First-principles data

With ωB97M-V/C-PCM//B3LYP-D4, we obtain for the wet-etch step in which aqueous HF2⁻ breaks the Ge-Si bond of the SiGe cluster model Ge(OH)3-SiH3 (3 further explicit waters, etchant at 1 mol/L, associative path) (remark: this method missed its lab check; the change with temperature is unreliable; ωB97M-V's barriers for Ge and SiGe are far above those from measured etch rates) a log10 of the Eyring rate per bond in s⁻¹ (80 °C, 1 mol/L of etchant) of -12.1.
With HSE, we obtain for interstitial O in amorphous In-Ga-Zn oxide (In:Ga:Zn = 1:4:1) (at a site where it rests at charge 0 as a peroxide ion, with O bonded to In at 2.19 Å, In at 2.19 Å, and O bonded to Ga at 1.87 Å, In at 2.27 Å) (remark: a learned potential made the glass; not checked against measurements, and a related check on crystals missed; a single hole may be bound too weakly; one site in one model; includes a lasting rearrangement of the glass; a lower form of another sort isn't counted) a transition level below conduction band (0/-1) of 0.98 eV, a transition level below conduction band (-1/-2) of 1.81 eV, a transition level above valence band (0/-1) of 1.84 eV and a transition level above valence band (-1/-2) of 1.00 eV.
With RPBE//rev-vdW-DF2, we obtain for the reaction CH3NH* → CH2NH* + H* on Si-terminated MnP-type RhSi(011) (axes b < a < c) (remark: not checked against measurements) a reaction energy (each species adsorbed separately) of 0.88 eV.
With r²SCAN+rVV10, we obtain for the removal of one surface atom as SiH(g) on H adsorbed on clean Si(100)-p(2×2) with tilted dimers, 5.1 atoms/nm² (1.18 nm² cell) (remark: not checked against measurements; an upper bound) a removal energy (at the easiest site found, with any ligands taken from the surface) of 6.74 eV.
With HSE06 on r²SCAN geometries, we obtain for a Zn atom (bonded to 4 O; to 3 O without the defect; 2.39 Å from the defect) at interstitial H (charge -1; as a hydroxyl; nearest metals Zn at 2.3 Å, Zn at 2.4 Å, Zn at 2.5 Å, In at 2.8 Å and Zn at 3.0 Å) in amorphous oxide of In and Zn in the atomic ratio 1:2 (remark: such values missed their lab check; a learned potential made the glass; metals trap two of the electrons, and in HSE06 such forms are almost never as stable as charge +1) a quadrupole coupling C_Q of ⁶⁷Zn of 14.1 MHz.
Calculations on Te_O in monoclinic ZrO2 (P2_1/c) (on the O site with 4 Zr neighbours at a mean 2.21 Å, net spin 1 μB at charge +3 and 0 μB at charge +2, in a metastable form at charge +2) with HSE (remark: it has rearranged away from the named sites; one charge is never the lowest (negative U)) yield a mass-weighted displacement ΔQ between the charge states (+3/+2) of 3.31 amu^½ Å and a largest displacement of an atom between the charge states (+3/+2) of 0.26 Å.
Calculations on interstitial O in amorphous InGaZnO4 (cooled at 3 K/ps) (at a site where it rests at charge 0 as a peroxide ion, with O bonded to Ga at 1.98 Å, In at 2.39 Å, In at 2.48 Å, and O bonded to Zn at 2.09 Å, Zn at 2.12 Å, Ga at 2.13 Å, Fermi level at the conduction band minimum, against ½O2) with r²SCAN (remark: a learned potential made the glass; not checked against measurements, and a related check on crystals missed; a single hole may be bound too weakly; one site in one model) yield a formation energy (charge -1) of 0.34 eV.
Calculations on Hacac(ads) on Ru(10-15) (Hacac: acetylacetone (enol)) with r²SCAN+rVV10//rev-vdW-DF2 (remark: the same calculation in rev-vdW-DF2 missed its lab check) yield an adsorption energy (negative if bound) of -2.87 eV and a formation energy (against CH4(g), H2O(g) and H2(g)) of 3.16 eV.
With r²SCAN+rVV10, we obtain for the reaction Hf(OtBu)4 → Hf(OtBu)3* + OtBu* (Hf(OtBu)4 = tetrakis(tert-butoxo)hafnium) at a full inhibitor layer of acetylacetone (enol) (bound by Hacac → C5H7O2* + ½ H2; 2.7 per nm²), less one molecule per cell, on pristine Cu(111) (1.48 nm² cell) (remark: an unconfirmed saddle; the inhibitors move aside, over an unknown barrier) a reacting Hf-O distance at the transition state of 3.20 Å, a reacting Hf-Cu distance at the transition state of 4.73 Å and a reacting O-Cu distance at the transition state of 3.39 Å.
Calculations on the fourth transition state in the aqueous cleavage of the Si-O bond of Si(OH)F2-OSiH3 (a cluster model of SiO2) by H2F3⁻ (3 further explicit waters, etchant at 1 mol/L, associative path; at this point: H transfer) with ωB97M-V/SMD//B3LYP-D4 yield a Si-O Wiberg bond order (bond to the leaving group) of 0.44, an intrinsic atomic orbital charge on the central Si of 1.98 e and an intrinsic atomic orbital charge on the leaving O of -0.91 e.
With transition-state theory on rev-vdW-DF2//r²SCAN+rVV10 (no better than guessing on published processes), we obtain for the initial uptake of bis(ethylcyclopentadienyl)ruthenium after the inhibitor CF3COOH (100 Pa; a full layer wherever it stays) on bare Ru(0001) versus amorphous Si3N4 with 4.3 NH2 and 4.3 NH per nm² (precursor at 10 Pa) (remark: this method missed its lab check on sticking probabilities; first steps on ideal surfaces, not a film's selectivity; one patch of a glass that a learned potential made; the slab has a lower form; this approach missed its lab check on selectivity; uptake on Si3N4 may be too high) a log10 of the uptake rate on Ru(0001) over that on Si3N4 (150 °C) of -4.4.
Calculations on a Si3≡C• dangling bond near the SiO2/4H-SiC polar-face interfaces, model 4 (0.8 Å into the 4H-SiC from interface 2, the C face, (000-1), of 4H-SiC against SiO2, total charge 0, reaction: C• + H2 → C-H + H) with HSE (remark: one path at one site in one model; this method missed its lab check) yield a forward barrier of 0.39 eV, a reverse barrier of 0.36 eV and a reaction energy (final less initial state) of 0.03 eV.
Calculations on the gas-phase dissociation HfPh(OMe)3 → HfPh(OMe)2 + OCH3 with ωB97M-V//ωB97X-D3(BJ) (remark: not checked against measurements) yield a bond dissociation energy at 0 K of 5.35 eV.
With harmonic transition-state theory on RPBE//rev-vdW-DF2, we obtain for the MoO2Br2* + Zn* → MoO2Br* + ZnBr* step on the (110) surface of Mo (remark: only an estimate, as no saddle converged) a log10 of the forward rate constant in s⁻¹ (200 °C, per site at unit coverages) of 0.1, a log10 of the forward rate constant in s⁻¹ (300 °C, per site at unit coverages) of 2.4, a log10 of the forward rate constant in s⁻¹ (400 °C, per site at unit coverages) of 4.0 and a log10 of the backward rate constant in s⁻¹ (300 °C, per site at unit coverages) of 3.8.
Calculations on an In atom (bonded to 5 O; 3.64 Å from the defect) at an O vacancy holding one H (charge -1; as H on metal; the missing O was bonded to 3 In and 1 Zn; nearest metals Zn at 1.6 Å, In at 2.1 Å, In at 2.2 Å, In at 3.6 Å and In at 3.7 Å) in a-InGaZnO (In:Ga:Zn = 4:1:1) with LAK on r²SCAN geometries (remark: such values missed their lab check, which had only other elements; a learned potential made the glass; it may ionize in a larger cell; metals trap two of the electrons, and in HSE06 such forms are almost never as stable as charge +1; includes a lasting rearrangement of the glass; the sign means little, as η is near 1) yield a quadrupole coupling C_Q of ¹¹⁵In of -203 MHz.
Calculations on Si_Al substitutional defect at the 180° DW on (21-30) in wz-AlN (an IDB* with a kink every 2½ cells, whose step moves those kinks, at +2% biaxial strain across the polar axis, charge +1, one defect per 82 Å² of wall) with r²SCAN+rVV10 (remark: not checked against measurements; uncorrected for its images' field, which can attract the wall) yield a binding energy to the wall (positive if they attract) of 0.082 eV and a size of its energy difference between the two domains of 0.000 eV.
With HSE06 (partly with r²SCAN force constants) + T-matrix and Boltzmann transport, we obtain for W_Al in sapphire (Al2O3) (charge +3, no free-carrier scattering, 1e20 defects/cm³, averaged over directions) (remark: the same calculation in r2SCAN missed its lab check on dopants that give free carriers; the defect's scattering is probably a little low) a lattice thermal conductivity at 300 K (with only the defect's force-constant change) of 29.1 W/(m K).
With r²SCAN+rVV10, we obtain for bulk Hf0.5Zr0.5O2 (orthorhombic, Pca2_1, No. 29) (ordered alloy, at +2% biaxial strain in its (111) plane) (remark: not checked against measurements) a spontaneous polarization normal to (111) (counted from cubic fluorite) of 27.5 μC/cm².
With r²SCAN on HSE06 geometries, we obtain for In_Hf in monoclinic HfO2 (P2_1/c) (charge +1, spin 1, about C1 symmetry, nucleus: In with 7 O at 2.08 to 2.50 Å, part of the defect, 2.21 Å from the atom with the most spin) (remark: a lower, rearranged state exists; the sign means little, as η is near 1) a quadrupole coupling eQVzz/h of ¹¹⁵In of 121 MHz.
With r²SCAN, we obtain for O-site N in amorphous In-Zn mixed oxide ([In]:[Zn] = 2:1) (charge 0, with N bonded to Zn at 1.91 Å, In at 2.11 Å, In at 2.12 Å) (remark: a learned potential made the glass) a Bader charge of that N of -1.10 e.
With transition-state theory with Eckart tunneling on ωB97M-V//ωB97X-D3(BJ), we obtain for the homogeneous gas-phase silylation step TiI4 + SiH2Cl2 → Ti(SiHCl2)I3 + HI (remark: not checked against measurements) a log10 of the reaction probability per collision (100 °C, high-pressure limit) of -30.0, a log10 of the reaction probability per collision (200 °C, high-pressure limit) of -24.6, a log10 of the reaction probability per collision (300 °C, high-pressure limit) of -21.0 and a log10 of the reaction probability per collision (400 °C, high-pressure limit) of -18.5.
Calculations on a Si dangling bond (backed by two Ge and one Si) with added OH near the interface of HfO2/SiO2 on Si0.75Ge0.25(001) strained to Si (0.6 Å into the Si0.75Ge0.25 from interface 4, the lower (001) face of Si0.75Ge0.25 against SiO2) with HSE (remark: one site in one model; shallow levels aren't counted; a lower structure may be missing) yield a stable charge across the gap of Si0.75Ge0.25 of 0.00 e.
Calculations on the elementary step SiH2F2* → SiH2F* + F* on the Si-terminated (011) surface of PtSi (axes b < a < c) with RPBE//rev-vdW-DF2 yield an energy of the transition state relative to the gas-phase reactant of 1.05 eV.
Calculations on SiH3CH3 on the Co/Si-terminated (100) surface of CoSi with detailed balance with unit sticking on rev-vdW-DF2 (remark: this method missed its lab check on binding energies) yield a log10 of the desorption rate constant in s⁻¹ (200 °C) of 3.9, a log10 of the desorption rate constant in s⁻¹ (300 °C) of 6.0 and a log10 of the desorption rate constant in s⁻¹ (400 °C) of 7.5.